Computed values

ordered TiSi0.5Ge0.5 (C2/m), +2% biaxial strain in the (001) plane | r²SCAN (remark: doubtful) | mean Fermi velocity ⟨v_F⟩ 3.776 10⁵ m/s
Ta2NbSi6 (C222), -1% biaxial strain in the (001) plane | PBEsol | energy relative to the unstrained structure 4.230 meV/atom | average in-plane stress (tensile positive) -4.595 GPa